Simulation summary

Within DFT (LDA), alpha-GaPO4 is found to have an electron effective mass m* of 0.50 mₑ. Within PW91, In5AlP3As3 (Cm, #8) (remark: doubtful: the gap is so narrow that the bands may be inverted) is found to have an electron effective mass m* of 0.03 mₑ. Within SCAN, Al3ScGa4P8 (Fmm2, #42) is found to have an electron effective mass m* of 0.43 mₑ. Sn3GeS4Se4 (P3m1) was studied in DFT (LDA), where its electron effective mass m* equals 0.43 mₑ. Within DFT-PBEsol, ordered Al2P0.5Sb0.5Bi (I-42m, #121) is found to have an electron effective mass m* of 0.26 mₑ. CaCO3 (Pnma) was studied in DFT-PBE, where its electron effective mass m* equals 1.40 mₑ. Within DFT (LDA), PbSbAsO6 (P312) is found to have an electron effective mass m* of 0.36 mₑ. ordered NaBiSe0.5S1.5 (Imm2, #44) was studied in DFT (LDA) (remark: doubtful: the k-points may have missed a band edge, or a crossing of bands), where its electron effective mass m* equals 0.11 mₑ. In3GaP4 (Cm) was studied in PBE+D4, where its electron effective mass m* equals 0.07 mₑ. Pb4Hf3ZrO12 (I4mm) was studied in DFT-PBE, where its electron effective mass m* equals 0.30 mₑ. AlAgSeS (I212121, #24) was studied in DFT (LDA), where its electron effective mass m* equals 0.16 mₑ. HgZnCd4Te6 (Pm, #6) was studied in DFT (r2SCAN), where its electron effective mass m* equals 0.07 mₑ. Zn3Cd2MgO6 (Cm, #8) was studied in DFT-PBEsol, where its electron effective mass m* equals 0.11 mₑ. ordered Na0.5Li1.5SbNbO6 (R3, #146) was studied in DFT-PBE, where its electron effective mass m* equals 0.70 mₑ. Within rev-vdW-DF2, a 2D sheet of 2H-WTe2 (4-layer) is found to have an electron effective mass m* of 0.44 mₑ. Al2InB3N6 (Cm, #8) was studied in DFT-PBEsol, where its electron effective mass m* equals 0.48 mₑ.